Q: What does rev-vdW-DF2 give for Ti(CH3CH(CH3)OH)(CH3CH(CH3)O)N adsorbed on N/Ti-terminated TiN(100)?
A: The shortest Ti–N bond length between adsorbate and surface is 1.95 Å, the nearest-neighbour distance from adsorbate Ti to surface Ti is 2.76 Å, the shortest O–Ti bond length between adsorbate and surface is 2.17 Å, the shortest N–Ti bond length between adsorbate and surface is 1.92 Å, the longest C-C bond length in the adsorbate is 1.52 Å and the longest Ti-O bond length in the adsorbate is 2.13 Å.